crystal; case; functional; remark; result
clean NiSi(010) (Pnma setting, b the shortest axis); "surface Ni atom (bonded to 5 Si, and to Se of the adsorbate; level with the adsorbate-free surface's top heavy atom) beside reacted H2Se (split into Se (on Ni and Si) and 2 × H (on Si)), surface concentration Γ = 0.89 nm⁻²"; r²SCAN ΔSCF on r²SCAN+rVV10 geometries; "its lab check passed, but had no case like this; the thin slab distorts; the surface is metastable, as it has a lower form; its calibration, in a metal, may not carry over; other products may be lower"; binding energy of the Ni 2p3/2 photoemission line (zero at the Fermi level, calibrated using one measured line) 853.05 eV
bare, unpassivated (110) NiAl; "surface Ni atom (bonded to 6 Al and 4 Ni, and to O of the adsorbate; 0.1 Å below the adsorbate-free surface's top heavy atom) beside reacted acetic acid (split into C2H3O (on Al and Ni) and OH (on Al and Ni)), surface concentration Γ = 1.08 nm⁻²"; PBEsol ΔSCF on r²SCAN+rVV10 geometries; "its lab check passed, but had no case like this; other products may be lower"; "binding energy of the Ni 2p3/2 photoemission line (zero at the Fermi level, calibrated using one measured line) 852.37 eV; Ni 2p3/2 binding energy shift relative to the substrate peak -0.50 eV"